DFT results

When PtRu$_{2}$O$_{6}$ (No. 164) is calculated with r²SCAN, the average Pt Bader charge is 1.68 e, the average Ru Bader charge is 1.80 e and the average O Bader charge is -0.88 e.